DFT results

Compound  System  Theory  Si(OH) kinetic energy perpendicular to the surface at 8.79 fs [eV]  Si(OH) kinetic energy perpendicular to the surface at 19.29 fs [eV]  Si(OH) kinetic energy perpendicular to the surface at 29.79 fs [eV]  Si(OH) kinetic energy perpendicular to the surface at 44.79 fs [eV]  Si(OH) kinetic energy perpendicular to the surface at 61.29 fs [eV]  Si(OH) kinetic energy perpendicular to the surface at 80.79 fs [eV]
Si0.5Ge0.5(100) with OH on each dimer's Si and H on its Ge, alternating sides along the row  recoil ejection of Si(OH) from the surface, kick along the outward normal to the group Si(OH) as a whole, which has 2 Si-Si and 1 Si-Ge bonds to the surface and whose Si lies 2.18 Å below the highest atom, 1.22 nm² cell at 0 K, one trajectory after a recoil of 8.413 eV  r²SCAN molecular dynamics  7.43  5.14  3.35  2.38  1.85  1.31